Simulation summary

PBE+D3(BJ) predicts that ordered Cd0.5Mg0.5BrI in Pmm2 has a computed band gap of 2.2 eV. PBE+D3 gives a sheet of InGaTe2 a mean in-plane Young's modulus of the sheet of 46.93 N/m.